1. O vacancy with 2 N in place of 2 O beside it near the interface of orthorhombic Hf0.5Zr0.5O2(100) on amorphous Al2O3, d_int = 0.0 Å (in a-Al2O3, from interface #1): TASK (remark: one site in one model; the defect moves or rebonds away from this site; includes a wider rearrangement of the stack; the same calculation in HSE06 missed its lab check) CTL (0/-1) relative to the o-Hf0.5Zr0.5O2 VBM 4.58 eV, CTL (-1/-2) relative to the o-Hf0.5Zr0.5O2 VBM 4.33 eV
2. O vacancy with added H near the interface of orthorhombic Hf0.5Zr0.5O2(100) on amorphous SiO2, in orthorhombic Hf0.5Zr0.5O2, 1.8 Å from interface 2: DFT-r2SCAN (remark: one site in one model; the passivant doesn't stay bonded at the defect; its depth differs with its charge; the same calculation in HSE06 missed its lab check) CTL (+3/+1) relative to the o-Hf0.5Zr0.5O2 VBM 2.27 eV